formula, symmetry, system, theory, remark, ionisation energy [eV]
ordered Ba0.5Sr0.5Te, "P4/mmm, no. 123", "(110)-oriented surface, 10.2 Å thick film", r²SCAN, -, 4.51
CsHgBiF6, "P312, no. 149", "(11-20)-oriented surface, 9.4 Å thick film", r²SCAN, -, 6.73
PbSe, "P63/mmc, no. 194", "(11-20)-oriented surface, 4.2 Å thick film", HSE, -, 5.21
CaTiF6, "C2/m, no. 12", "(100)-oriented surface, 12.3 Å thick film", HSE, -, 10.84
ordered In0.5Al0.5Se, "R3m, no. 160", "(11-20)-oriented surface, 3.7 Å thick film", HSE, -, 6.04
tolovkite (IrSbS), -, "(001)-oriented surface, 6.0 Å thick film", HISS, -, 5.54
KO, "Cmce, no. 64", "(110)-oriented surface, 4.8 Å thick film", r²SCAN+D3(BJ)-ATM, -, 2.29
Bi5SbSe3Te6, "Cm, no. 8", "atomically thin sheet, number of layers: 2", SCAN+rVV10, doubtful, 5.41
CsCl2, "C2/m, no. 12", "(010)-oriented surface, 9.4 Å thick film", GGA-PBEsol, -, 5.94
KP, "P212121, no. 19", "(100)-oriented surface, 6.0 Å thick film", HSE, -, 2.95
Pb3CdS2Se2, "R-3m, no. 166", "(11-20)-oriented surface, 10.4 Å thick film", GGA-PBEsol, -, 4.71
O3-NiO2, -, "atomically thin sheet, 1 monolayer", rVV10, -, 8.31
Sr2SbBr, I41/amd, "(101) surface, 11.6 Å film", r²SCAN, -, 3.06
TlTaSe3, "Pnma, no. 62", "(010)-oriented surface, 3.6 Å thick film", HSE, -, 6.48
Ba2MgAsSb, Cmc21, "(100) surface, 4.7 Å film", HSE, -, 2.81
CsK2Cl3, "Immm, no. 71", "(010)-oriented surface, 13.1 Å thick film", HSE12, -, 7.17
GeBiTe3, "P-31m, no. 162", "atomically thin sheet, number of layers: 3", r²SCAN+D3(BJ), -, 5.14
CsPdCl3, "Ibam, no. 72", "(010)-oriented surface, 13.6 Å thick film", HSE12+SOC, -, 7.10
MgSb2F8, "C2/m, no. 12", "atomically thin sheet, number of layers: 2", SCAN, -, 7.07
Sc5Ga2N7, "C2/m, no. 12", "(001)-oriented surface, 13.7 Å thick film", HSE, -, 4.13
NaGaAs, "C2/m, no. 12", "(001)-oriented surface, 7.1 Å thick film", HISS, -, 3.38
Mg3H4Si2O9, "P31m, no. 157", "atomically thin sheet, 1 monolayer", HSE06+D3, doubtful, 5.46
HgGa2Po4, "I-42m, no. 121", "(101)-oriented surface, 16.5 Å thick film", HSE, -, 5.09
Ga3Al2P3Sb2, "R3m, no. 160", "(11-20)-oriented surface, 4.0 Å thick film", HISS+SOC, doubtful: this k-mesh is coarse for a metal, 6.05